First-principles data

When the (100) surface of CaTe3 (P-421m) is calculated with r2SCAN meta-GGA, the E_surf is 0.12 J/m2. We ran r2SCAN meta-GGA on the (01-12) surface plane of Co₂Mn (P-3m1) and found that its E_surf is 2.18 J/m2. When the (041) surface of TiNb3Ni12 (Pmm2) (no spin) is calculated with r2SCAN meta-GGA, the E_surf is 2.55 J/m2. When the (116) surface of Si2BSb (I-42d) is calculated with r2SCAN meta-GGA, the E_surf is 1.16 J/m2. When the (011) surface plane of GaCdCuS₃ (C222₁) is calculated with r2SCAN meta-GGA, the E_surf is 0.50 J/m2. When the (110) surface plane of GaZn₂Ta (P4/mmm) is calculated with r2SCAN meta-GGA, the E_surf is 1.87 J/m2. We ran r2SCAN meta-GGA on the (100) surface plane of Ni₆MoHf (Pmm2) (no spin) and found that its E_surf is 2.59 J/m2. We ran r2SCAN+rVV10 on the (01-12) surface of Sc2TiN3 (P-3m1) and found that its E_surf is 1.65 J/m2. When the (100) surface plane of Al₄BaS₇ (Pmn2₁) is calculated with r2SCAN meta-GGA, the E_surf is 0.59 J/m2. We ran r2SCAN meta-GGA on the (015) surface plane of Pd₄Ca₃As₄ (Immm) and found that its E_surf is 0.83 J/m2. When the (001) surface plane of W₃Nb₂ (I4/mmm) is calculated with r2SCAN meta-GGA, the E_surf is 3.50 J/m2. When the (10-10) surface plane of AlNbTiC (P-3m1) is calculated with r2SCAN meta-GGA, the E_surf is 2.14 J/m2. We ran r2SCAN meta-GGA on the (221) surface of TiPtZn2 (F-43m) and found that its E_surf is 1.75 J/m2. We ran r2SCAN+rVV10 on the (100) surface plane of SnGa₂MgN₄ (Pmn2₁) and found that its E_surf is 2.00 J/m2. We ran r2SCAN meta-GGA on the (150) surface plane of Ni₂As (Cmc2₁) (no spin) and found that its E_surf is 1.18 J/m2. When the (010) surface plane of Ga₉Ir₃Ho₂ (Cmcm) is calculated with r2SCAN meta-GGA, the E_surf is 1.38 J/m2. We ran r2SCAN meta-GGA on the (02-21) surface of V7Mo (R-3m) and found that its E_surf is 2.64 J/m2. When the (20-1) surface of Cu2TiTe3 (C2/m) is calculated with r2SCAN+rVV10, the E_surf is 0.29 J/m2. When the (331) surface plane of Al₂₆BP₂₇ (F-43m) is calculated with r2SCAN meta-GGA (remark: may be polar), the E_surf is 1.30 J/m2. We ran r2SCAN meta-GGA on the (130) surface plane of Sn₃Pd₅Ba (Cmcm) and found that its E_surf is 0.97 J/m2. We ran r2SCAN meta-GGA on the (111) surface plane of Ag (metallic silver) (Fm-3m) and found that its E_surf is 0.91 J/m2. In experiments on Ag (Fm-3m), the mean surface energy is 1.12 J/m² (at the melting point). When the (20-21) surface plane of AlV₂N (P6₃/mmc) is calculated with r2SCAN+rVV10, the E_surf is 2.26 J/m2. When the (131) surface plane of RuCoO₄ (Cmmm) is calculated with r2SCAN meta-GGA, the E_surf is 1.46 J/m2. When the (110) surface of Y16AgZn7S32 (P-43m) is calculated with r2SCAN meta-GGA, the E_surf is 0.74 J/m2.